| crystal | symmetry | case | theory | remark | result |
|---|---|---|---|---|---|
| substitutional F at the O site in a-InGaZnO with In:Ga:Zn = 1:1:2 | - | substituting an O whose pristine bonds were In 2.04 Å, Zn 2.07 Å, Zn 2.10 Å, In 2.17 Å, EF = E_CBM, chemical potentials from ½F2 and ½O2 | DD-PBE0 | a learned potential made the glass; not checked against measurements; one site in one model | formation energy (charge +1) -0.85 eV |
| NH2NH adsorbed on the Ru(10-15) surface precovered with 5.9 × 10^14 C2H5/cm² | - | 1.35 nm² of surface per periodic cell | RPBE//rev-vdW-DF2 | the same calculation in rev-vdW-DF2 missed its lab check on clean surfaces; the layer rearranges into a higher form than its reference, and a lower one may exist; the layer has a lower arrangement that the search missed; the search may have missed a lower arrangement of the layer | formation energy (against NH3(g) and H2(g)) 2.47 eV; change in adsorption energy from the clean surface (positive if weaker) 1.52 eV |
| interstitial H near the amorphous SiO2/β-Ga2O3(010) interface | - | 0.0 Å into the β-Ga2O3 from interface 2, bonded to 1 O at charge +1, bonded to 1 Ga at charge -1, Fermi level at the VBM of β-Ga2O3, against H2 molecules | DFT (r2SCAN) | one site in one model; not checked against measurements | formation energy (charge +1) -4.06 eV; formation energy (charge -1) 2.70 eV |
| SiH3SiH2SiH2 adsorbed on Si-terminated IrSi(011) (axes b < a < c) precovered with 2.5 CH2CHCH2 per nm² | - | 1.57 nm² of surface per periodic cell | RPBE//rev-vdW-DF2 | the same calculation in rev-vdW-DF2 missed its lab check on clean surfaces; the layer rearranges into a higher form than its reference, and a lower one may exist; an adsorbate has partly split; an adsorbed state may be short-lived | formation energy (against SiH4(g) and H2(g)) 0.50 eV; change in adsorption energy from the clean surface (positive if weaker) 1.46 eV |
| Si vacancy near the interface of a SiO2 layer on 4H-SiC(1-100) | - | 0.2 Å into the 4H-SiC from interface 2, at a site bonded to 3 C + 1 O, Fermi level at the VBM of 4H-SiC, against Si | DFT (r2SCAN) | one site in one model; a broken-symmetry spin state; not checked against measurements | formation energy (charge -1) 9.56 eV |
| a Ga vacancy near the interface of pseudomorphic Al0.25Ga0.75N on GaN(0001) | - | 1.0 Å into the Al0.25Ga0.75N from interface 2, the N face, (000-1), of GaN against Al0.25Ga0.75N, at a site bonded to 4 N, Fermi level at the VBM of GaN, against α-Ga | DFT (r2SCAN) | one site in one model; the defect moves or rebonds away from this site; not checked against measurements | formation energy (charge +4) 7.89 eV; formation energy (charge +2) 7.82 eV |
| atomic Cu adsorbed on Al/Cu-terminated η2-CuAl(001) (axes b < c < a) | - | - | r2SCAN+rVV10//rev-vdW-DF2 | the same calculation in rev-vdW-DF2 missed its lab check | formation energy (against Cu(s)) 0.84 eV |
| N on O's site near the interface of SiO2 on Si3N4 | - | 0.3 Å into the amorphous Si3N4 from interface 2, at a site bonded to 2 Si, Fermi level at the VBM of amorphous Si3N4, against N2 molecules and O2 molecules | HISS | one site in one model; not checked against measurements | formation energy (charge +1) 4.41 eV; formation energy (charge 0) 5.14 eV; formation energy (charge -1) 7.15 eV |
| O vacancy defect near the interface of an amorphous Al2O3 film with a β-Ga2O3(-201) substrate | - | 1.1 Å into the β-Ga2O3 from interface 1, at a site bonded to 3 Ga, Fermi level at the VBM of β-Ga2O3, against O2 molecules | DFT (r2SCAN) | one site in one model; not checked against measurements | formation energy (charge +1) 3.23 eV; formation energy (charge 0) 4.37 eV |
| Ta(HI)(NH)I4 on N-terminated ε-TaN(10-11) | - | - | r2SCAN+rVV10//rev-vdW-DF2 | the same calculation in rev-vdW-DF2 missed its lab check; some starts fell apart, so it may be short-lived | formation energy (against Ta(s), HI(g), NH3(g) and H2(g)) -7.82 eV |
| RhSi | Pnma | neutral Si vacancy | RPBE on r2SCAN geometries | not checked against measurements | formation energy (against bulk Si) 2.79 eV |
| Hf(HCl)Cp2NCl adsorbed on Hf/N-terminated HfN(100) | - | - | r2SCAN+rVV10//rev-vdW-DF2 | the same calculation in rev-vdW-DF2 missed its lab check; some starts fell apart, so it may be short-lived | formation energy (against Hf(s), CH4(g), HCl(g), NH3(g) and H2(g)) 6.70 eV |
| C atom adsorbed on Mo(321) at an O precoverage of 18.9 nm⁻² | - | 1.11 nm² of surface per periodic cell | r2SCAN+rVV10//rev-vdW-DF2 | the same calculation in rev-vdW-DF2 missed its lab check on clean surfaces; the surface itself rearranges; the layer rearranges into a higher form than its reference, and a lower one may exist; the layer has a lower arrangement that the search missed; may include a further rebuilding of the surface | formation energy (against CH4(g) and H2(g)) 1.17 eV; change in adsorption energy from the clean surface (positive if weaker) 0.08 eV |
| F-for-O substitution in amorphous In-Ga oxide with 1 In to every 5 Ga | - | O site, d(Ga–O) = 1.84, 1.90, 1.98 Å in the defect-free cell, EF = E_CBM, chemical potentials from ½F2 and ½O2 | DFT (r2SCAN) | a learned potential made the glass; not checked against measurements; one site in one model | formation energy (charge +1) -0.57 eV |
| an N vacancy near the interface of SiO2 on the polar faces of Al0.25Ga0.75N | - | 3.2 Å into the Al0.25Ga0.75N from interface 2, the N face, (000-1), of Al0.25Ga0.75N against SiO2, at a site bonded to 2 Al + 2 Ga, Fermi level at the VBM of Al0.25Ga0.75N, against N2 molecules | HISS | one site in one model; includes a wider rearrangement of the stack; not converged with the cell's size; not checked against measurements | formation energy (charge +1) 0.75 eV; formation energy (charge 0) 4.86 eV |
| O interstitial in amorphous Ga-Zn-O (Ga:Zn = 1:2) | - | site stable as a peroxide at charge 0, O coordinated by Ga (1.94 Å) and Ga (1.94 Å), its partner O by Zn (2.05 Å) and Zn (2.06 Å), with EF at the CBM and the chemical potential taken from ½O2 | DFT (r2SCAN) | a learned potential made the glass; not checked against measurements, and a related check on crystals missed; a single hole may be bound too weakly; one site in one model | formation energy (charge -1) -0.74 eV |
| interstitial H near the interface of Si2N2O on Si(001) | - | 0.4 Å into the amorphous Si2N2O from interface 2, bonded to 1 N at charge +1, bonded to 1 N at charge -1, Fermi level at the VBM of Si, against H2 molecules | HISS | one site in one model; not checked against measurements | formation energy (charge +1) -1.46 eV |
| Al(CH3CH(CH2)CH3)(acac) adsorbed on Al-terminated Ni2Al3(10-11) | - | acac: acetylacetonate | rev-vdW-DF2 | this method missed its lab check | formation energy (against Al(s), CH4(g), H2O(g) and H2(g)) 3.60 eV |
| an O vacancy near the interface of amorphous La2O3 on amorphous HfO2 | - | 1.2 Å into the amorphous HfO2 from interface 2, at a site bonded to 3 Hf + 1 La, Fermi level at the VBM of amorphous La2O3, against O2 molecules | hybrid DFT (HSE06) | one site in one model; a lower structure may be missing; not checked against measurements | formation energy (charge +2) -1.71 eV |
| N_O near the a-SiO2/a-InGaZnO4 interface | - | 0.3 Å into the amorphous SiO2 from interface 1, at a site bonded to 1 In + 1 Si + 1 Zn, Fermi level at the VBM of amorphous InGaZnO4, against N2 molecules and O2 molecules | DFT (r2SCAN) | one site in one model; includes a wider rearrangement of the stack; not checked against measurements | formation energy (charge +1) 3.73 eV |
| N_O near the a-Al2O3/a-In3GaZn2O8 interface | - | 0.2 Å into the amorphous Al2O3 from interface 1, at a site bonded to 3 Al, Fermi level at the VBM of amorphous In3GaZn2O8, against N2 molecules and O2 molecules | hybrid DFT (HSE06) | one site in one model; not checked against measurements | formation energy (charge +1) 3.72 eV; formation energy (charge 0) 5.39 eV; formation energy (charge -1) 6.79 eV |
| RhO(EtCp) adsorbed on Rh(100) | - | - | RPBE//rev-vdW-DF2 | the same calculation in rev-vdW-DF2 missed its lab check; a bond is so stretched that an adsorbate may be little more than its pieces | formation energy (against Rh(s), CH4(g), H2O(g) and H2(g)) 8.60 eV |
| SiH3SiH2SiH2 adsorbed on Co/Si-terminated CoSi(100) precovered with 1.3 iPr-amd per nm² | - | 1.56 nm² cell, iPr-amd: N,N'-diisopropylacetamidinate | rev-vdW-DF2 | this method missed its lab check on clean surfaces | formation energy (against SiH4(g) and H2(g)) -2.74 eV |
| V_Ge center in the near-interface region of SiO2-on-Si0.75Ge0.25(001) with Si0.75Ge0.25 strained in plane to Si | - | depth 4.7 Å into Si0.75Ge0.25 measured from interface 2, site with 1 Ge and 3 Si bonding partners, Fermi energy at the Si0.75Ge0.25 VBM, μ_Ge referenced to Ge | HISS | one site in one model; a nearby site is lower; a lower state of another sort isn't counted; not checked against measurements | formation energy (charge 0) 4.29 eV |